First-principles data

* BiAs2SbSe3Te3, sheet: DFT (PBEsol) (remark: doubtful) electron affinity 4.69 eV